DFT results

Sr3LaY3O9 (R3) by PBEsol → low-frequency dielectric constant 19.6